DFT results

r²SCAN predicts that a neutral Ta-on-vanadium antisite defect (site 2 of 2) in VHfTaC3 (P3m1, No. 156) (48-atom supercell, referenced to the pure elements) has a ΔE_f of -0.67 eV.